First-principles data

Q: What does r2SCAN give for KCu2(SO4)2(OH)·H2O [Cm]?
A: The minimum H–O interatomic distance is 0.98 Å, the minimum S–O interatomic distance is 1.45 Å, the minimum Cu–O interatomic distance is 1.94 Å and the minimum K–O interatomic distance is 2.73 Å.

Q: What does r2SCAN give for FeGeAsO [Pmc21]?
A: The plasma frequency is 1.76 eV, the rms Fermi velocity ⟨v_F²⟩^(1/2) is 2.54 ×10⁵ m/s, the product of resistivity and mean free path is 49.5 ×10⁻¹⁶ Ω m², the lowest Drude plasma frequency is 1.35 eV, the Drude plasma energy (maximum over directions) is 2.18 eV and the figure of merit ρλ along the optimal transport axis is 32.9 ×10⁻¹⁶ Ω m².